* Sr<sub>2</sub>CuSi(11-20) surface (R3m), 4.2 Å film: HSE work function φ 2.69 eV
* sodium peroxide (P6<sub>3</sub>/mmc): GGA-PBEsol cell length a 3.705 Å, unit-cell edge length c 8.342 Å, ρ<sub>calc</sub> 2.611 g/cm³, average nearest-neighbor distance ⟨d<sub>NN</sub>⟩ 1.970 Å, average distance d<sub>avg</sub> from Na to the 6 nearest atoms 2.392 Å; vs measured: NaO (P-62m): density 2.61 g/cm³
* Pd<sub>5</sub>AuIn<sub>6</sub> (P2/m): HSE N(E) within ~0.4 eV of E<sub>F</sub> 0.235 states/eV per atom
* Sc<sub>3</sub>InN<sub>2</sub> (P6<sub>3</sub>/mmc), P substituting for N (P<sub>N</sub>), 25% P: r²SCAN cell length a 3.329 Å, unit-cell edge length c 20.56 Å, ⟨d⟩ from the doped site to its 6 NNs 2.516 Å, lattice volume change on a per-atom basis 8.530 %
* Ca6AgGa5 (Cmmm), (010) surface, 15.3 Å film: GGA-PBEsol (remark: doubtful: the cells may differ in a second way, such as a distortion that only some of them made, so their differences needn't come from the stated change) N(E) within ~0.2 eV of E<sub>F</sub> 0.502 states/eV per atom
* SrPb2Te3 (P-3m1), (10-10) surface, 11.9 Å film: HSE average nearest-neighbor distance ⟨d<sub>NN</sub>⟩ 3.078 Å, film thickness (nucleus to nucleus) 10.84 Å, shortest interatomic distance 2.927 Å
* TiAl<sub>8</sub>(001) surface (I4/mmm), 5.8 Å film: r²SCAN (remark: doubtful) N(E) within ~0.2 eV of E<sub>F</sub> 0.516 states/eV per atom
* CaPdIn<sub>2</sub>, (001)-cut slab, about 8 Å thick: vdW-DF-cx work function φ 3.92 eV
* Ti<sub>3</sub>WRu<sub>2</sub>, (110)-cut slab, about 9 Å thick, with Co for the outermost Ru: GGA-PBEsol work function φ 4.37 eV
* hexagonal YGaO<sub>3</sub> (P6<sub>3</sub>cm): MACE-MPA-0 (machine-learned potential) formation energy per atom -2.89 eV atom⁻¹
* CaNbRh (P4/nmm), Zr substituting for Ca (Zr<sub>Ca</sub>), 1 in 8: GGA-PBEsol N(E) within ~0.4 eV of E<sub>F</sub> 0.777 states/eV per atom
* Ca<sub>2</sub>HfZrSb<sub>4</sub> (P2/m), neutral antisite Sb on the Hf sublattice (Sb<sub>Hf</sub>), 32-atom cell, from the pure elements: HSE (remark: doubtful: it includes the strain energy of another functional's geometry) formation energy E<sub>f</sub> 2.40 eV